Computed values

Fe2Ni4MgHgN2 (space group I4/mmm) was studied in vdW-DF-C09 (remark: doubtful: it includes the strain energy of another functional's geometry), where its energy of mixing from FeNi2HgN and FeNi2MgN in the P4/mmm structure equals 5.099 meV/atom.